First-principles data

compound & symmetry & method & elastic constant (C11) [GPa] & elastic constant (C12) [GPa] & elastic constant (C13) [GPa] & elastic constant (C22) [GPa] & elastic constant (C23) [GPa] & elastic constant (C33) [GPa] \\
\hline
PtTa$_{2}$Ti & Ama2 & r2SCAN & 450 & 114 & 112 & 365 & 179 & 364 \\